Simulation summary

r2SCAN predicts that the Ba-Tl compound BaTl$_3$ (Cmcm, #63) has a modulus of rigidity (G) of 13.0 GPa, an elastic modulus (E) of 34.0 GPa, a Poisson's coefficient ν of 0.31, a calculated density of 9.44 g cm⁻³, a bulk modulus of 30.0 GPa and an elastic anisotropy index Aᵁ of 0.12.

r2SCAN predicts that PdNi$_3$Ti$_2$ZrAs$_4$ (Pm, #6) has a modulus of rigidity (G) of 67.8 GPa, an elastic modulus (E) of 176 GPa, a Poisson's coefficient ν of 0.30, a calculated density of 7.46 g cm⁻³, a bulk modulus of 144 GPa and an elastic anisotropy index Aᵁ of 0.12.